Computed values

[r2SCAN+U] Cr(BF4)2 (C2/c): elastic constant (C11) = 32.3 GPa, elastic constant (C12) = 14.8 GPa, elastic constant (C13) = 29.3 GPa, elastic constant (C22) = 15.4 GPa, elastic constant (C23) = 12.7 GPa, elastic constant (C33) = 64.9 GPa
[r2SCAN meta-GGA] Ca3Cu2Ge4 (C2/m): elastic constant (C11) = 106 GPa, elastic constant (C12) = 54.6 GPa, elastic constant (C13) = 37.7 GPa, elastic constant (C22) = 137 GPa, elastic constant (C23) = 26.4 GPa, elastic constant (C33) = 115 GPa